First-principles data

* Mn2Rh2Sb (space group P-4m2): r2SCAN meta-GGA calculated bandgap 0.00 eV
* LiNi2MnO4 (space group Cmmm): r²SCAN+U shear modulus of elasticity 92 GPa, elastic modulus (E) 234 GPa
* Y2Si2O7 (space group P-1, triclinic): r²SCAN+rVV10 mean surface energy of the equilibrium morphology 1.17 J/m², fraction of the Wulff shape covered by the predominant {hkl} family 24 %, particle flatness (Wulff model) 1.32, elongation of the Wulff shape 1.12, Wulff crystal sphericity 0.88, formation energy of a 5 nm nanoparticle -3.430 eV/atom
* Nb7V8SiO32 (space group P1, triclinic): r²SCAN+U shear modulus of elasticity 105 GPa, elastic modulus (E) 273 GPa
* TiRu2OsAl2 (space group P-3m1, trigonal): SCAN volume 13.5 A^3/atom
* CaHg3O2 (space group C2/m, monoclinic): r2SCAN meta-GGA E_f -1.23 eV/atom
* Cs20As4TeS15F8 (space group Cm, monoclinic): HSEsol magnetization M 0.00 Bohr magnetons per atom
* SbAs2I9 (space group P1, triclinic): HSE06 hybrid DFT calculated bandgap 2.54 eV
* HfSn2 (311) surface (space group Fddd, orthorhombic): RPBE DFT (RPBE) adsorption energy for H* -0.23 eV
* FePd (001) surface (space group P4/nmm, tetragonal), slab: large: RPBE energy of adsorption of CO (GGA-RPBE) -0.94 eV
* LiZn5V5O17(SO4) (space group P1), no spin: r²SCANh calculated bandgap 3.74 eV
* Ag3As2O7 (space group P21/c), (20-1) surface, slab: large: RPBE (remark: relaxed again to an a axis 14% longer than its try's) energy of adsorption of OH (GGA-RPBE) 1.80 eV, energy of adsorption of OOH (GGA-RPBE) 4.55 eV, OH adsorption energy minus OOH adsorption energy using the RPBE functional -2.75 eV
* Ti2Al5Si (space group P-4m2, tetragonal): r2SCAN meta-GGA magnetization M 0.00 Bohr magnetons per atom
* Ru2MnSn (space group I4/mmm): r2SCAN meta-GGA E_f -0.19 eV/atom
* Fe2Au (space group P4/nmm, tetragonal): r2SCAN meta-GGA volume 13.9 A^3/atom
* Na2Ti3O7 (space group P2_1/m, monoclinic): DD-r²SCANH minimum direct energy gap less the fundamental gap with the dielectric-dependent hybrid DD-r²SCANH 0.02 eV
* LiSc3S4 (01-18) surface (space group R-3m, rhombohedral): r2SCAN meta-GGA surface energy 0.56 J/m²
* Rb2Zr3Pd9P7 (space group P-6), (10-10) surface: r²SCAN+rVV10 surface energy 0.86 J/m²
* Ac2S3 (space group Pnma, orthorhombic), sulfur vacancy (V_S): a hydrogen-like model (on r²SCAN's band mass) (remark: a hydrogen-like estimate) HSE06 donor ionization energy 0.02 eV, depth of the deepest anion vacancy level from the nearest band edge (HSE06) 0.08 eV
* AgScHfSe2S2 (space group P4_122, tetragonal): HSE06 hybrid DFT calculated direct gap Eg^dir 1.60 eV, calculated band gap with SOC 1.51 eV, ρ_calc 5.56 g/cm3, formation energy with respect to competing phases 1 meV per atom
* SrPbS2 (space group R-3m, rhombohedral): r²SCAN+rVV10 ρ_calc 5.54 g/cm3, formation energy with respect to competing phases 25 meV per atom, cohesive energy (E_coh) 4.37 eV/atom
* PrRhTe (100) surface (space group F-43m, cubic): r2SCAN meta-GGA surface energy 0.89 J/m²
* HfNb3Se2 (space group C2/m, monoclinic): r²SCAN+rVV10 E_f -0.76 eV/atom
* LaNi2Zn3 (space group Pnma, orthorhombic): r2SCAN meta-GGA volume 16.7 A^3/atom
* GeSiB5 (101) surface (space group P2_1/c, monoclinic): r2SCAN meta-GGA (remark: may be polar) surface energy 2.51 J/m²
* Lu8Si4O19(O2) (space group P1, triclinic): r2SCAN meta-GGA calculated direct gap Eg^dir 4.12 eV
* TcP (102) surface (space group Pnma, orthorhombic): r2SCAN meta-GGA surface energy 1.85 J/m²
* Y2Ni2Si2I (space group I4/mmm): r²SCAN+rVV10 ρ_calc 5.39 g/cm3, formation energy with respect to competing phases 206 meV per atom, cohesive energy (E_coh) 5.06 eV/atom, N(EF) 0.38 per eV per atom
* Ac2CoHfO6 (space group P2_1/c, monoclinic): r²SCAN+U ρ_calc 9.44 g/cm3, formation energy with respect to competing phases -30 meV per atom
* YScGa4 (space group Imm2): r2SCAN meta-GGA bulk modulus B0 85 GPa
* SrCoGa6 (space group P4/mmm): r2SCAN meta-GGA ρ_calc 6.43 g/cm3, formation energy with respect to competing phases 60 meV per atom, cohesive energy (E_coh) 3.26 eV/atom, N(EF) 0.39 per eV per atom
* SrCu2Si (space group P6_3/mmc, hexagonal): r2SCAN meta-GGA calculated bandgap 0.00 eV